{"compound": "C6H18Cr2N12", "space_group": "R-3", "method": "r2SCAN+rVV10", "magnetic moment per atom [Bohr magnetons per atom]": 0.16}